DFT results

transition state of the gas-phase silylation Ni(dmap)2 + SiH2Cl2 → Ni(SiHCl2)(dmap) + Hdmap, triplet path, step 1 of 2; Hdmap: 1-dimethylamino-2-propanol, dmap: 1-dimethylamino-2-propoxide / ωB97X-V / imag. freq. (abs. value) 1029 cm^-1 / length of the additional Ni-Cl bond between the two reactants 2.67 angstrom / Ni-Cl Mayer bond order (extra bond between the reactants) 0.27 / Hirshfeld partial charge summed over the first reactant's atoms 0.16 e / Nα − Nβ on the first reactant fragment 1.98
transition state of the gas-phase ligand exchange Ni(acac)2 + SiH(CH3)3 → NiH(acac) + Si(CH3)3(OC(CH3)(CHC(CH3)(O))), triplet path; acac: acetylacetonate / ωB97X-D3(BJ) / imag. freq. (abs. value) 76 cm^-1 / length of the additional Ni-Si bond between the two reactants 2.79 angstrom / Ni-Si Mayer bond order (extra bond between the reactants) 0.22 / Hirshfeld partial charge summed over the first reactant's atoms 0.10 e / Nα − Nβ on the first reactant fragment 1.92
activated complex in the gas-phase protolytic reaction between WOF4 and HBr that yields WOBrF3 and HF, singlet pathway / ωB97X-D3(BJ) / imag. freq. (abs. value) 419 cm^-1 / Hirshfeld partial charge summed over the first reactant's atoms 0.02 e
the transition state of the gas-phase ligand exchange SiH2ClCH2CH3 + Zn(C2H5)2 → SiH2(CH2CH3)2 + Zn(C2H5)Cl, singlet path / ωB97X-D3(BJ) / imag. freq. (abs. value) 253 cm^-1 / length of the additional Si-Zn bond between the two reactants 2.56 angstrom / Si-Zn Mayer bond order (extra bond between the reactants) 0.23 / Hirshfeld partial charge summed over the first reactant's atoms -0.11 e
transition state of the gas-phase ligand exchange Pt(CH3)2(cod) + GeH4 → PtH(CH3)(cod) + GeH3CH3, singlet path, step 2 of 2; cod: 1,5-cyclooctadiene / ωB97X-D3(BJ) / imag. freq. (abs. value) 286 cm^-1 / length of the additional Pt-Ge bond between the two reactants 2.57 angstrom / Pt-Ge Mayer bond order (extra bond between the reactants) 0.47 / Hirshfeld partial charge summed over the first reactant's atoms 0.12 e
transition state of the gas-phase addition MoO2(acac)2 + SiH2Cl2 → MoO(SiH2ClO)(acac)2Cl, singlet path; acac: acetylacetonate / ωB97X-D3(BJ) / imag. freq. (abs. value) 137 cm^-1 / Hirshfeld partial charge summed over the first reactant's atoms 0.40 e
the transition state of the gas-phase protolysis WBr5 + N2H4 → W(NH2NH)Br4 + HBr, doublet path / ωB97X-D3(BJ) / imag. freq. (abs. value) 1077 cm^-1 / Hirshfeld partial charge summed over the first reactant's atoms -0.34 e / Nα − Nβ on the first reactant fragment 0.99
second transition state in the aqueous cleavage of the In-O bond of [In(OH)3-OSi(OH)3]⁻ (a cluster model of a silicate of In) by HF, 3 further explicit waters, etchant at 1 mol/L, a path on which the metal first binds the new group; at this point: 2 H transfers / B3LYP-D4/C-PCM / unsigned wavenumber of the imaginary mode 1156 cm^-1
first transition state in the aqueous cleavage of the Zn-O bond of Zn(OH)(H2O)2-OZn(OH)(H2O)2 (a cluster model of an oxide of In, Ga, Zn or Sn, such as IGZO or ITO) by H2SO4, 3 further explicit waters, etchant at 1 mol/L, its parts already together, a path on which the metal first binds the new group; at this point: Zn-O forms / B3LYP-D4/C-PCM / unsigned wavenumber of the imaginary mode 64 cm^-1 / Zn-O distance (forming bond) 2.639 angstrom
activated complex in the gas-phase protolytic reaction between TaBr5 and H2O2 that yields Ta(OOH)Br4 and HBr, singlet pathway / ωB97X-D3(BJ) / imag. freq. (abs. value) 560 cm^-1 / Hirshfeld partial charge summed over the first reactant's atoms 0.04 e
transition state of the gas-phase silylation Ni(Me-amd)2 + Si2H6 → Ni(Me-amd)(SiH3) + SiH3N(C(CH3)(NCH3))(CH3), singlet path, step 1 of 2; Me-amd: N,N'-dimethylacetamidinate / ωB97X-D3(BJ) (remark: spin-contaminated) / imag. freq. (abs. value) 168 cm^-1 / length of the additional Ni-Si bond between the two reactants 2.44 angstrom / Ni-Si Mayer bond order (extra bond between the reactants) 0.41 / Hirshfeld partial charge summed over the first reactant's atoms 0.08 e / magnitude of the net spin population on the first reactant's atoms 0.07
transition state for the gas-phase ligand-exchange reaction SiHBr3 + BH3 → SiH2Br2 + BH2Br, singlet pathway / ωB97X-D3(BJ) / imag. freq. (abs. value) 183 cm^-1 / length of the additional Si-B bond between the two reactants 2.28 angstrom / Si-B Mayer bond order (extra bond between the reactants) 0.30 / Hirshfeld partial charge summed over the first reactant's atoms 0.12 e